{"compound": "CsF (100) (Fm-3m) contacted by TiN (100) (Fm-3m), fit 2", "method": "r2SCAN+rVV10 with HSE06 band edges", "remark": "this method failed a lab check: a barrier's change between two metals on one substrate", "n-type barrier height [eV]": 0.655, "p-type barrier height [eV]": 6.69}
{"compound": "sodium copper tantalum oxide (Na3CuTa4O12)", "space_group": "R3", "system": "(10-10)-oriented surface", "method": "r2SCAN", "surface energy per unit area [J/m^2]": 1.17}
{"compound": "yttrium uranium carbide (YU2C3)", "space_group": "I4/mmm", "system": "spin-restricted", "method": "r2SCAN", "heat of formation [eV atom⁻¹]": -0.26}
{"compound": "VFeSb (100) (F-43m)/LaOS (201) (Cmce) heterostructure", "method": "r2SCAN+rVV10 with HSE06 band edges", "barrier height for holes going from VFeSb to LaOS [eV]": 0.00765, "barrier height for electrons going from LaOS to VFeSb [eV]": -1.06}
{"compound": "bismuth indium hafnium oxide (BiInHf2O8)", "space_group": "P2", "method": "PBEsol", "net spin moment [μB/atom]": 0.00}
{"compound": "CaS (100) (Fm-3m) on a SrN2O6 (100) (Pa-3) substrate", "method": "r2SCAN+rVV10", "ideal work of separation [J/m^2]": 0.285, "shortest nearest-neighbor distance across the interface [Å]": 2.47, "interface dipole potential [eV]": 0.0249}
{"compound": "InGaAs (In fraction 0.875)/GaAsSb (Sb fraction 0.875) heterostructure grown on InAs(001)", "method": "HSE06+SOC", "barrier height for electrons going from In0.875Ga0.125As to GaAs0.125Sb0.875 [eV]": 0.732, "barrier height for holes going from In0.875Ga0.125As to GaAs0.125Sb0.875 [eV]": -0.502, "calculated E_g(In0.875Ga0.125As) [eV]": 0.256, "calculated E_g(GaAs0.125Sb0.875) [eV]": 0.487}
{"compound": "monolayer WS2 stacked on monolayer PdSe2", "method": "r2SCAN+rVV10 with HSE06 band edges", "barrier height for electrons going from PdSe2 to WS2 [eV]": -0.0574}